Calculated properties

Task: estimate the r2SCAN+U+rVV10 shifted to the HSE06 gap result for KAg₂VBr₆ (space group P1).
Answer: calculated absorption onset relative to the band gap 0.09 eV, direct absorption edge (α = 10 μm⁻¹) 1.88 eV, direct absorption coefficient at 589 nm 4.8 per μm and ideal solar cell efficiency for a 0.5 μm thick absorber with direct absorption only 25.0 %